monoclinic Al13Os4 (C2/m), gallium-on-aluminum substitution (GaAl) (site 7 of 7), doped with 7.69% gallium / PBE / electronic DOS in a window of about ±0.4 eV centered on the Fermi energy 0.252 states/eV per atom
orthorhombic BC2As (Pmm2), neutral interstitial hydrogen (H_i), +1% biaxial strain in the (100) plane, 32-atom supercell / PBE (remark: doubtful) / electronic DOS in a window of about ±0.4 eV centered on the Fermi energy 0.097 states/eV per atom
TaWN2 (Pmm2) / PBEsol / electronic DOS in a window of about ±0.4 eV centered on the Fermi energy 0.382 states/eV per atom
YAuGe (Cmc21), Lu substituting for Y, 1 in 8 / r²SCAN (remark: doubtful) / electronic DOS in a window of about ±0.4 eV centered on the Fermi energy 0.151 states/eV per atom
hexagonal NaPt3B (P6/mmm), neutral sodium vacancy (VNa) (14-fold site), 30 atoms/cell / AM05 / electronic DOS in a window of about ±0.4 eV centered on the Fermi energy 0.301 states/eV per atom
trigonal Co2NiSi6 (P-3m1), manganese-on-cobalt substitution (MnCo), doped with 25% manganese / PBE / electronic DOS in a window of about ±0.4 eV centered on the Fermi energy 0.324 states/eV per atom / near-EF spin polarization -10.73 % / highest spin moment of any atom 1.351 Bohr magnetons
orthorhombic ordered Nb0.8Ta0.2C (Amm2) / PBE / electronic DOS in a window of about ±0.4 eV centered on the Fermi energy 0.767 states/eV per atom
trigonal ordered Ta0.5Nb0.5C (P3m1), neutral antisite tantalum on the niobium sublattice (TaNb), 36 atoms/cell / RPBE / electronic DOS in a window of about ±0.4 eV centered on the Fermi energy 0.739 states/eV per atom
orthorhombic Ag6AlBi (Pmm2), silicon-on-aluminum substitution (SiAl), substituted fraction x = 1/4 / PBE / electronic DOS in a window of about ±0.4 eV centered on the Fermi energy 0.287 states/eV per atom
TiVS2Se2 (P3m1), Cl substituting for S (next to 3 Ti), 25% Cl / PBE+D3(BJ) / electronic DOS in a window of about ±0.4 eV centered on the Fermi energy 0.428 states/eV per atom / near-EF spin polarization -6.00 % / total spin moment ms of the cell 2.499 Bohr magnetons / highest spin moment of any atom 0.827 Bohr magnetons
orthorhombic RuPtO4 (Cmmm), fluorine-on-oxygen substitution (FO) (next to 1 Pt and 2 Ru), substituted fraction x = 1/16 / PBE / electronic DOS in a window of about ±0.4 eV centered on the Fermi energy 0.545 states/eV per atom
rhombohedral CuZn (R-3m), neutral antisite copper on the zinc sublattice (CuZn), 32 atoms/cell / r²SCAN / electronic DOS in a window of about ±0.4 eV centered on the Fermi energy 0.268 states/eV per atom